AlN, osmium dopant on an aluminum site (Os_Al), charge +3, spin 1, about C3v symmetry, nucleus: Al with 4 N at 1.85 to 2.00 Å, 3.21 Å from the atom with the most spin, mean of 6 alike | r²SCAN on HSE06 geometries | quadrupole coupling constant CQ(²⁷Al) 11.8 MHz | Voronoi spin population of the atom 0.011 electrons
sapphire (Al2O3), magnesium-nitrogen pair (Mg_Al–N_O), charge +1, spin 1/2, about C1 symmetry, nucleus: Al with 5 O at 1.86 to 1.96 Å and 1 N at 2.06 Å, 2.06 Å from the atom with the most spin | HSE06 | quadrupole coupling constant CQ(²⁷Al) 4.29 MHz | η 0.52 | Voronoi spin population of the atom -0.002 electrons | integrated s spin density inside the atomic PAW sphere -0.002 electrons | PAW-sphere p spin population of the atom -0.002 electrons | d-projected spin magnetization within the atom's PAW sphere 0.001 electrons